Simulation summary

We ran PET-MAD, by classical dynamics on PbY2O2 [I4/mmm, No. 139] (temperature: 1200) and found that its mean αL (300–1200 K) from uMLIP molecular dynamics is 12.9 ppm/°C.